First-principles data

Compound  Symmetry  System  Method  Remark  Directionally averaged hole effective mass (harmonic mean) [m_e]
ordered Hf0.5Zr0.25Ti0.25O2  P-42m  +2.4% biaxial strain in the (001) plane, other dimensions held  PW91  doubtful  2.507